Hf7Cu10 [Cmce] by r2SCAN, Reuss's bound at 300 K → bulk modulus (Reuss bound) at 300 K calculated with r²SCAN 141.4 GPa
ZrW2N4 [Pbcn] by r2SCAN, Reuss's bound at 300 K → bulk modulus (Reuss bound) at 300 K calculated with r²SCAN 269.0 GPa